1. Nb (Im-3m), (111) surface, 5.6 Å film: DFT-PBEsol electron work function 3.7 eV; vs measured: work function = 4.37 eV (single crystal, (111) face, recommended from several methods)
2. Sn4Ni3 (C2/m), (110) slab, t_film = 11.4 Å: optB88-vdW computed band-gap energy 0.0 eV; vs measured: bulk Sn4Ni3 (C2/m): band gap = 0 eV (metallic, no gap)
3. ordered Na0.5Li0.5CuHf2Se5 (Amm2): DFT-PBE volume 24 Å^3/atom
4. NiPtSi (F-43m), (110) slab, t_film = 3.9 Å: PET-OMat-S (machine-learned potential) surface energy 1.5 J m-2
5. MoTaS4 (P-6m2), neutral Cu interstitial, 24-atom cell: DFT (LDA) electronic DOS in a window of about ±0.4 eV centered on the Fermi energy 0.260 states/eV per atom
6. Al2ZnNi (P21/m): MACE-MPA-0 (machine-learned potential) wavenumber of the lowest-lying optical phonon at the Brillouin zone centre (negative if imaginary) 88.30 cm^-1
7. ordered WS0.5Se1.5 (Pmn21), two-dimensional (2D) nanosheet, 1 monolayer: r²SCAN+rVV10 (remark: doubtful) VBM depth below vacuum 5.6 eV
8. TiCdCl6, Nb_{Ti} in a sheet, 1/4 substitution: DFT-PBE VBM depth below vacuum 5.6 eV